First-principles data

4H-silver, +2% biaxial strain in the (0001) plane, other dimensions held by PBEsol -> lowest optical phonon frequency at Γ (imaginary shown as negative) 51.91 cm^-1
Se2TlY [P6_3/mmc, no. 194] by PBEsol -> lowest optical phonon frequency at Γ (imaginary shown as negative) 35.65 cm^-1, mean electronic dielectric constant ε∞ 8.632, mean phonon thermal conductivity κph at a temperature of 300 K 1.619 W m⁻¹ K⁻¹, κL (⊥ c, 300 K) 1.882 W m⁻¹ K⁻¹, c-axis phonon thermal conductivity κph at room temperature 1.092 W m⁻¹ K⁻¹, lattice thermal conductivity (κxx + κyy + κzz)/3 at room temperature with one isotope per element 1.624 W m⁻¹ K⁻¹